Calculated properties

With DFT-HSE06, we obtain for a neutral Te vacancy defect (Vac_{Te}) (site 4 of 6) in a sheet of BiScSb2Te6 (supercell of 20 atoms) (remark: doubtful) a valence band maximum below the vacuum level of 4.8 eV. With PBE+D3(BJ), we obtain for the (10-11) surface of SnLi2N2 (P-3m1, trigonal) (5.0 Å slab) a valence band maximum below the vacuum level of 3.2 eV. With DFT-HSE06, we obtain for the (001) surface of Ge (P43212) (7.2 Å film, hydrogen-capped) a valence band maximum below the vacuum level of 5.5 eV. With DFT-r2SCAN, we obtain for a 2D form of α-PtO2 (P-3m1, trigonal) (4 monolayers) a valence band maximum below the vacuum level of 7.2 eV. Calculations on the (001) surface of CaCl2-type CaBr2 (Pnnm, orthorhombic) (8.6 Å slab) with DFT-HSE06 yield a valence band maximum below the vacuum level of 7.7 eV. Calculations on a 2D form of MoSSe with DFT (LDA) yield a valence band maximum below the vacuum level of 5.9 eV. With DFT (LDA), we obtain for a sheet of BN (Fmm2) (5 layers) a valence band maximum below the vacuum level of 6.2 eV. With DFT-PBEsol, we obtain for the (11-20) surface of AlGa2In2P5 (R3m, rhombohedral) (4.0 Å slab) a valence band maximum below the vacuum level of 5.6 eV. Calculations on a sheet of Hg2GeO4 (Fddd) (2 layers) with optB88-vdW yield a valence band maximum below the vacuum level of 6.7 eV. Calculations on the (11-20) surface of HfCdO3 (R3c, rhombohedral) (5.5 Å slab) with DFT-r2SCAN yield a valence band maximum below the vacuum level of 6.2 eV. Calculations on the (100) surface of beta-Ga2O3 (C2/m, monoclinic) (17.9 Å slab) with vdW-DF2 yield a valence band maximum below the vacuum level of 7.4 eV. Calculations on the (100) surface of Pb2SSe (Pmn2_1, orthorhombic) (8.6 Å slab) with DFT-PBE yield a valence band maximum below the vacuum level of 4.4 eV. With WC, we obtain for the (010) surface of Zn3CaO4 (Amm2, orthorhombic) (11.8 Å slab) a valence band maximum below the vacuum level of 5.3 eV. Calculations on a 2D form of Sb2GaP2As (Cm, monoclinic) (layer number N = 1) with PBEsol+D3(BJ) (remark: doubtful) yield a valence band maximum below the vacuum level of 4.0 eV. With DFT-PBE, we obtain for the (110) surface of Ta2O5 (Cmmm, orthorhombic) (11.1 Å slab) a valence band maximum below the vacuum level of 6.5 eV. With optB88-vdW, we obtain for the (11-20) surface of Ga2NP (P3m1) (5.3 Å film) a valence band maximum below the vacuum level of 5.7 eV. Calculations on the (001) surface of Si (5.4 Å thick hydrogen-passivated film) with AM05 yield a valence band maximum below the vacuum level of 5.3 eV. With HSE06@PBE, we obtain for the (10-10) surface of wurtzite ZnS (P6_3mc, hexagonal) (10.0 Å slab) a valence band maximum below the vacuum level of 6.8 eV. In the lab, ZnS (phase not stated) shows an ionisation energy of 7.5 eV. Calculations on the (010) surface of Ag4SeTe (Pc) (8.7 Å film) with DFT (LDA) yield a valence band maximum below the vacuum level of 5.1 eV. With rev-vdW-DF2, we obtain for a 2D form of LiSbO2 (P4mm, tetragonal) (4 monolayers) (remark: doubtful) a valence band maximum below the vacuum level of 4.9 eV. Calculations on the (11-20) surface of ferroelectric LiTaO3 (R3c) (7.7 Å film) with DFT-PBE yield a valence band maximum below the vacuum level of 7.1 eV. Calculations on the (110) surface of GeSiO4 (C2221) (10.0 Å film) with DFT-PBE yield a valence band maximum below the vacuum level of 8.2 eV. Calculations on the (110) surface of orthorhombic tridymite (SiO2) (C222_1, orthorhombic) (4.4 Å slab) with DFT-HSE06 yield a valence band maximum below the vacuum level of 9.6 eV. In the lab, SiO2 (amorphous) shows an ionisation energy of 9.4 eV. With PBE0@PBE, we obtain for the (11-20) surface of wurtzite CdS (P63mc) (6.3 Å film) a valence band maximum below the vacuum level of 7.1 eV. When CdS (P63mc) is measured, the ionisation energy is 7.21 eV.